Simulation summary

Y2GaTe (space group C2/c) was studied in r2SCAN, where its density of states within about 0.4 eV of the Fermi level equals 0.544 states/eV per atom. the (111) Y2FeGa6 surface (space group Fm-3m) (d_slab = 19.8 Å) was studied in r2SCAN, where its net moment equals 0.26 μB per atom.